Computed values

trigonal potassium hexahydridosilicate
functional: DFT-PBEsol
mean electron mass: 0.43 m_e

TiPd4Al3 in R-3m, Ge substituting for Al (site 1 of 2), 1 in 12
functional: DFT (r2SCAN)
density of states within about 0.4 eV of the Fermi level: 0.489 states/eV per atom

Ge2SSe in P2_1/c, 2D slab, layer number N = 1
functional: hybrid DFT (HSE06)
electron affinity: 3.1 eV

Sn2Ge4Te7 in R-3m, Si dopant on a Ge site (SiGe) (site 2 of 2), site fraction 1/16
functional: rVV10
substitution energy: 0.6 eV

hexagonal close-packed nickel, Mn at a substitutional site (MnNi), site fraction 1/36
functional: PET-OMat-S (machine-learned potential)
substitution energy: -0.5 eV

Au2Ag3 in C2/m
functional: DFT-PBEsol
remark: doubtful: the k-mesh, or the interpolation on it, may be too coarse
density of states within about 0.4 eV of the Fermi level: 0.259 states/eV per atom

TiMnRhCo in F-43m, (110) surface, 4.2 Å film
functional: AM05
net moment: 1.0 μB/atom

zirconium tin selenide ZrSn2Se6, 2D slab
functional: hybrid DFT (HSE06)
electron affinity: 5.6 eV